Formula & Symmetry & System & Method & Remark & Result \\
\hline
Mg2Ge2As3P & C2 & - & PET-OMAD-S (machine-learned potential) & - & shear sound speed (polycrystalline) 2.563 km s⁻¹; Debye temperature (elastic) 296.1 K \\
ordered Ta$_{2.5}$Nb$_{0.5}$Rh & P$\bar{4}$m2, No. 115 & - & HSE06 & - & calculated electronic band gap 0.0 eV \\
Zr$_{2}$NiSb & Amm2, No. 38 & - & PBEsol & - & lowest optical phonon frequency at Γ (imaginary shown as negative) 81.54 cm^-1 \\
PbGeS$_{2}$ & Amm2, No. 38 & - & HSE06 & - & calculated minimum direct band gap 1.522 eV \\
Cd2GeSiAsP3 & P1 & - & PET-OMAD-S (machine-learned potential) & - & V/N 22 Å3/atom \\
CdScS2 & R-3m & - & PET-OMAD-S (machine-learned potential) & without LO-TO splitting & highest optical phonon frequency at Γ 314 cm^-1 \\
TaVN2 & Pmma & - & MACE-MPA-0 (machine-learned potential) & - & bulk modulus 308 GPa \\
TiNb$_{2}$Mo$_{2}$N$_{5}$ & P3m1, No. 156 & - & LDA (VWN) & - & mean density of states in a window of roughly ±0.2 eV centred on E$_{F}$ 0.407 states/eV per atom \\
HP1-SiS2 & P21/c & +2.4% uniaxial strain along [010] & HSE06+D3 & - & calculated minimum direct band gap 4.602 eV \\
ZnMoN$_{2}$ & P6$_{3}$/mmc, No. 194 & biaxially strained by +1.5% in the (10$\bar{1}$0) plane, cell otherwise fixed & PBEsol & without LO-TO splitting & highest optical phonon frequency at Γ 696 cm^-1 \\
Cu2CrInO4 & C2/m & - & mBEEF & not the ground state & net magnetization 0.0 μB per atom \\
Y$_{3}$Ga & Pm$\bar{3}$m, No. 221 & - & OFR2 & - & enthalpy of formation -0.2 eV/atom \\